{"formula": "AgCuAsS4", "sg": "I-4", "xc": "r2SCAN meta-GGA", "site moments (Ag) [μB]": 0.09, "site moments (Cu) [μB]": 0.25, "site moments (S) [μB]": 0.08}
{"formula": "TaWMo2", "sg": "Imm2", "xc": "r2SCAN meta-GGA", "resistivity times mean free path along worst axis [×10⁻¹⁶ Ω m²]": 11.3}
{"formula": "La2Mo2O7", "sg": "Pnnm", "xc": "r2SCAN+U", "quadrupole coupling size (Mo) [MHz]": 5.17, "highest NQR line (Mo) [MHz]": 1.53}
{"formula": "ZnMnSnSe4", "sg": "Imma", "xc": "r2SCAN meta-GGA", "remark": "metallic, and in good metals electrons carry most of the heat", "bulk over shear modulus": 2.42, "longitudinal sound speed [km/s]": 4.18, "transverse sound speed [km/s]": 2.16, "mean sound speed [km/s]": 2.42, "Debye temperature [K]": 250, "minimum lattice thermal conductivity [W/(m K)]": 0.57}
{"formula": "Ti3Nb", "sg": "I4/mmm", "xc": "r2SCAN meta-GGA", "interband ε2 (3 eV)": 18, "interband ε2 (5 eV)": 8.3}
{"formula": "BiTiWO6", "sg": "C2", "xc": "r2SCAN+U", "density [g/cm³]": 7.63}
{"formula": "Mn3CoAl4", "sg": "P4/mmm", "xc": "r2SCAN meta-GGA", "volume [Å³ per atom]": 13.2}
{"formula": "Rh2NbGa", "sg": "I4/mmm", "xc": "r2SCAN meta-GGA", "reflectance (450 nm) [%]": 55, "reflectance (550 nm) [%]": 53, "reflectance (633 nm) [%]": 52, "reflectance (650 nm) [%]": 52}
{"formula": "MgPt4Zn2Ge", "sg": "P4/mmm", "xc": "r2SCAN meta-GGA", "interband ε2 (0.5 eV)": 37, "interband ε2 (0.75 eV)": 35, "interband ε2 (1 eV)": 20, "interband ε2 (1.25 eV)": 18, "interband ε2 (1.5 eV)": 15, "interband ε2 (2 eV)": 12}
{"formula": "MgPd2Au2", "sg": "C2/m", "xc": "r2SCAN meta-GGA", "states at the Fermi level [per eV per atom]": 0.31}
{"formula": "Pb2WO5", "sg": "C2/m", "xc": "r2SCAN meta-GGA", "mean Bader basin volume (Pb) [Å³]": 23.3, "mean Bader basin volume (W) [Å³]": 11.8, "mean Bader basin volume (O) [Å³]": 16.5}
{"formula": "Nd4S3Br6", "sg": "C2/c", "xc": "r2SCAN+rVV10", "remark": "4f levels left out", "energy above hull [meV/atom]": 1, "density [g/cm³]": 5.32, "experiment": "density 5.35 g/cm³ (single crystal, measured density)"}
{"formula": "TlPbCuBr4", "sg": "P21/m", "xc": "r2SCAN+rVV10", "electrons per atom (filled shells, Tl 6s)": 2.0, "band centre from the valence band top (filled shells, Tl 6s) [eV]": -4.69, "electrons per atom (filled shells, Tl 6p)": 0.8, "electrons per atom (filled shells, Pb 6s)": 2.0, "band centre from the valence band top (filled shells, Pb 6s) [eV]": -7.79, "electrons per atom (filled shells, Pb 6p)": 1.4}
{"formula": "La2SbN", "sg": "Pnma", "xc": "r2SCAN+rVV10", "distance to the next valence band [eV]": 0.00}
{"formula": "InAlSn", "sg": "F-43m", "xc": "r2SCAN meta-GGA", "unscreened plasma energy of free electrons [eV]": 4.15, "lowest plasmon [eV]": 12.59, "plasmonic quality −ε1/ε2 at 633 nm": 2.6, "sunlight absorbed by an opaque piece [%]": 16, "daylight through a 10 nm film [%]": 27, "mean interband ε2 from 800 to 2500 nm": 94}
{"formula": "CoTcO4Br", "sg": "P-1", "xc": "r2SCAN+U+rVV10", "mean Bader basin volume (Co) [Å³]": 10.1, "mean Bader basin volume (Tc) [Å³]": 11.0, "mean Bader basin volume (O) [Å³]": 15.5, "mean Bader basin volume (Br) [Å³]": 31.2}
{"formula": "PdCr6S8", "sg": "R-3", "xc": "r2SCAN meta-GGA", "electron mass (in the ab plane) [m_e]": 3.9, "electron mass (along c) [m_e]": 5.7}
{"formula": "Na3LiMo2O6", "sg": "P-1", "xc": "r2SCAN+U", "mean electron mass [electron masses]": 3.90}
{"formula": "LaIBrF", "sg": "R3m", "xc": "r2SCAN+rVV10", "nearest neighbours (La–F) [Å]": 2.45, "nearest neighbours (Br–F) [Å]": 3.12, "nearest neighbours (La–I) [Å]": 3.33}
{"formula": "Sr2ScWO6", "sg": "P21/c", "xc": "r2SCAN+U", "electron density of states mass [m_e]": 1.5, "effective density of conduction states at 300 K [per cm³]": 4.6e+19, "distance to the next conduction band of its spin [eV]": 0.00, "hole mass [m_e]": 4.0, "hole density of states mass [m_e]": 11, "effective density of valence states at 300 K [per cm³]": 8.8e+20}
{"formula": "FrTl3Br8", "sg": "P-3m1", "xc": "r2SCAN + spin-orbit coupling", "valence spin splitting [meV]": 0.00, "valence spin splitting coefficient α [eV Å]": 0.00, "conduction spin splitting [meV]": 0.00, "conduction spin splitting coefficient α [eV Å]": 0.00}
{"formula": "La3Ru2Sn3", "sg": "C2/m", "xc": "r2SCAN meta-GGA", "plasma frequency [eV]": 2.86, "rms Fermi velocity [×10⁵ m/s]": 3.73, "resistivity times mean free path [×10⁻¹⁶ Ω m²]": 24.1, "lowest plasma frequency [eV]": 2.32, "highest plasma frequency [eV]": 3.17, "resistivity times mean free path along best axis [×10⁻¹⁶ Ω m²]": 19.9}
{"formula": "SrMg2RuGa", "sg": "P4/mmm", "xc": "r2SCAN meta-GGA", "field gradient Vzz (Ga) [×10²¹ V/m²]": -17.5, "field gradient's asymmetry (Ga)": 0.00, "quadrupole coupling size (Ga) [MHz]": 72.3, "highest NQR line (Ga) [MHz]": 36.2}
{"formula": "LiTaF6 (lithium hexafluorotantalate)", "sg": "R-3", "xc": "r2SCAN meta-GGA", "elastic constant (C15) [GPa]": 0.2}